Calculated properties

WSeTe in P63mc, -2.25% biaxial strain in the (0001) plane, other dimensions held by GW (G0W0@PBE) → calculated band gap 0.99 eV
TiTaCo6 in P4/mmm, +2% uniaxial strain along [100] by PBE → calculated band gap 0.00 eV